Simulation summary

Task: estimate the DFT (r2SCAN) result for TmTa$_{3}$B$_{8}$ [P6/mmm].
Answer: mean atomic volume 9.6 Å3/atom

Task: estimate the DFT (r2SCAN) result for CaMgO$_{2}$ [R-3m].
Answer: mean atomic volume 11.5 Å3/atom